{"compound": "InGaAsSb (11-20) surface", "space_group": "R3m, rhombohedral", "system": "film 6.4 angstroms in thickness", "method": "LDA", "average nearest-neighbour interatomic distance [angstrom]": 2.549, "film thickness measured between the outermost atomic centers [angstrom]": 5.128, "minimum atomic pair distance r_min [angstrom]": 2.448}
{"compound": "GaAlAsSb (11-20) surface", "space_group": "P3m1, trigonal", "system": "film 4.2 angstroms in thickness", "method": "r2SCAN", "remark": "doubtful: it includes the strain energy of another functional's geometry", "specific surface energy [J m⁻²]": 0.46}
{"compound": "SnGeSi6", "space_group": "P-42m, tetragonal", "system": "B replacing Ge (BGe), on 1 of 4 sublattice sites", "method": "r2SCAN", "computed largest gap near E_F [eV]": 0.219, "computed energy gap between occupied and unoccupied states [eV]": 0.000}
{"compound": "TiTaNbC3", "space_group": "Imm2, orthorhombic", "method": "r2SCAN", "computed bandgap energy [eV]": 0.00}
{"compound": "In5AlP6", "space_group": "P-4m2, tetragonal", "method": "PBEsol", "computed largest gap near E_F [eV]": 0.884, "computed energy gap between occupied and unoccupied states [eV]": 0.884}
{"compound": "MgSn2Br6 (10-10) surface", "space_group": "P-31m, trigonal", "system": "film 18.2 angstroms in thickness", "method": "HSE06@PBE", "computed bandgap energy [eV]": 2.64}
{"compound": "Pt", "space_group": "Fm-3m", "system": "(110) surface, 12.5 Å film", "method": "PBEsol", "DOS within ~0.2 eV of E_F [states/eV per atom]": 1.807}
{"compound": "Al2Cu (0001) surface", "space_group": "P-3m1, trigonal", "system": "film 12.4 angstroms in thickness", "method": "PBEsol", "computed bandgap energy [eV]": 0.00, "expt.": "bulk Al2Cu (Al2Cu type, I4/mcm): band gap 0 eV (a metal, no gap)"}
{"compound": "lanthanum yttrium oxide", "system": "(010)-oriented slab, around 8 Å in thickness, indices relative to the ordered structure's axes", "method": "PBEsol", "electron affinity [eV]": 1.33}
{"compound": "Ta2NbTe6", "space_group": "C2/m", "method": "PET-MAD-S 1.6 (machine-learned potential)", "E_f [eV atom⁻¹]": -0.48}
{"compound": "antimonselite (antimony(III) selenide)", "method": "HSE06@PBE", "computed largest gap near E_F [eV]": 1.253, "computed energy gap between occupied and unoccupied states [eV]": 1.253, "expt.": "band gap 1.18 eV (298 K)"}
{"compound": "HfSnSe4", "space_group": "P2/m, monoclinic", "system": "2D form, 2L", "method": "PBE+D3(BJ)", "energy of cleavage [J m⁻²]": 0.40}
{"compound": "Al2CS", "space_group": "P3m1, trigonal", "method": "MACE-MPA-0+D3(BJ) (machine-learned potential)", "C44 [GPa]": 32.22, "polycrystalline Poisson's ratio ν (Hill average)": 0.286, "aggregate compressional wave velocity V_P [km s⁻¹]": 8.258, "aggregate shear-wave velocity V_S [km s⁻¹]": 4.523, "θ_D from the mean sound velocity [K]": 605.8}
{"compound": "Sb2InP3 (11-20) surface", "space_group": "P-6m2, hexagonal", "system": "film 9.2 angstroms in thickness", "method": "PBE+D3(BJ)", "remark": "doubtful: it includes the strain energy of another functional's geometry", "specific surface energy [J m⁻²]": 0.45}
{"compound": "InGa3AlSb5", "space_group": "Cm, monoclinic", "system": "neutral Al-on-Ga antisite (AlGa) (site 2 of 3), 30-atom supercell, referenced to the pure elements", "method": "r2SCAN", "remark": "doubtful: it includes the strain energy of another functional's geometry", "formation energy E_f [eV]": -0.05}
{"compound": "W3MoS8", "space_group": "Cm, monoclinic", "system": "2D form, 2L", "method": "PBE0@PBE", "remark": "doubtful", "ionization potential (IP) [eV]": 5.80}
{"compound": "SrGaAl2Si", "space_group": "P-3m1, trigonal", "system": "In replacing Ga (InGa), on 1 of 8 sublattice sites", "method": "PBE", "ΔE_sub [eV]": 0.43}
{"compound": "Ga2AsSb", "space_group": "R3m, rhombohedral", "method": "PBEsol", "DOS within ~0.4 eV of E_F [states/eV per atom]": 0.050}
{"compound": "Al4AsP3", "space_group": "P-43m, cubic", "method": "LDA", "volumetric mass density [g/cm3]": 2.774, "average nearest-neighbour interatomic distance [angstrom]": 2.369, "lattice parameter a [angstrom]": 5.485, "mean P–neighbor distance (4 nearest neighbors) [angstrom]": 2.362, "mean As–neighbor distance (4 nearest neighbors) [angstrom]": 2.415}
{"compound": "CrAs", "system": "(010) film, about 7 Å thick, with P for the outermost As", "method": "r2SCAN", "magnetic moment [μB/atom]": 1.50}
{"compound": "CdCuGe", "space_group": "Ima2, orthorhombic", "method": "PBEsol", "DOS within ~0.4 eV of E_F [states/eV per atom]": 0.347}
{"compound": "ScInSi2O7", "space_group": "C2", "system": "neutral Sc interstitial, 33-atom cell, from the pure elements", "method": "PBEsol", "remark": "doubtful: it includes the strain energy of another functional's geometry", "formation energy E_f [eV]": 0.87}
{"compound": "RhCo", "system": "(100)-oriented slab, ~8 Å thick ({0001} of the parent hexagonal lattice), outermost Co replaced by Ni", "method": "PBEsol", "average nearest-neighbour interatomic distance [angstrom]": 2.499, "thickness t measured between outermost atomic centres [angstrom]": 6.260, "d_NN between a substituted site and the rest of the film [angstrom]": 2.473}
{"compound": "Mo2SSe2Te", "space_group": "P21/m", "system": "sheet, 1 layer", "method": "HSE06@PBE", "computed minimum direct band gap [eV]": 1.882}